the reaction Ni(acac)2* → Ni(acac)* + acac* on Al-terminated Ni2Al3(10-11) (acac: acetylacetonate) was studied in rev-vdW-DF2, where its length of the breaking Ni-O bond in the transition state equals 2.94 angstrom, its TS imaginary mode frequency with a frozen slab (absolute value) equals 12 cm⁻¹, its Bader charge on the adsorbate in the transition state (net) equals -4.77 e and its ZPE correction to E$_{a}$,fwd equals -0.01 eV.